DFT results

compound & symmetry & system & functional & remark & result & lab value \\
\hline
Hf4CoP & P4/mcc & - & r²SCAN & - & cell parameter a 6.305 Å; c 5.378 Å; mass density 12.48 g/cm^3; nearest-neighbor distance averaged over all atoms 2.673 Å; shortest interatomic contact 2.669 Å & - \\
Ag5Cu & Amm2 & - & r²SCAN & - & cell parameter a 4.682 Å; unit cell dimension b 2.838 Å; c 14.83 Å & - \\
AgMnO2 & C2/m & - & r²SCAN & not the ground state & cell parameter a 5.573 Å; unit cell dimension b 2.896 Å; c 6.344 Å & - \\
Fe2Si & P-3m1 & - & PBEsol & - & cell parameter a 3.883 Å; c 4.776 Å; mass density 7.443 g/cm^3; nearest-neighbor distance averaged over all atoms 2.358 Å; mean bond length at the Fe site for 8-fold coordination 2.385 Å & a = 4.05, c = 5.09 Å (hexagonal); Fe2Si (phase not stated): density 7 g/cm³ \\
Nb2AuC & P63/mmc & B substituting for C, 1 in 8 & r²SCAN & - & cell parameter a 3.164 Å; c 13.87 Å; average distance from the dopant site to its 6 nearest neighbors 2.209 Å; change in cell volume per atom 0.431 % & - \\
Ti3C2As & P6_3/mmc & C-site Si (Si_{C}), 1 out of 16 & r²SCAN & - & cell parameter a 3.196 Å; c 16.91 Å; average distance from the dopant site to its 6 nearest neighbors 2.347 Å; change in cell volume per atom 2.255 % & - \\
Mo2SSe2Te & Cm & Te-site Sb (Sb_{Te}) (site 2 of 2), 1 out of 4 & r²SCAN+D3(BJ) & - & cell parameter a 27.06 Å; unit cell dimension b 3.308 Å; c 5.757 Å; average distance from the dopant site to its 3 nearest neighbors 2.761 Å; change in cell volume per atom -0.838 % & - \\
Hf2Zr2VN5 & R-3m & N-site S (S_{N}) (next to 3 Hf and 3 Zr), 1 out of 20 & r²SCAN & - & cell parameter a 3.236 Å; c 38.72 Å; average distance from the dopant site to its 6 nearest neighbors 2.481 Å & - \\